First-principles data

formula & space group & case & functional & remark & migration barrier for diffusion within the (001) plane (without zero-point energy) [eV] & migration barrier for diffusion within the (001) plane (with zero-point energy) [eV] \\
\hline
titanium diboride & #191 & O hopping between interstitial positions & DFT-r2SCAN & not checked against measurements & 0.78 & 0.75 \\